Computed values

Calculations on monoclinic Rb$_4$SbAsSn$_2$H$_2$ in No. 6 with hybrid DFT (HSE06) yield a mixing energy relative to Rb$_2$SbSnH and Rb$_2$AsSnH in the P21/m structure of 5.783 meV/atom.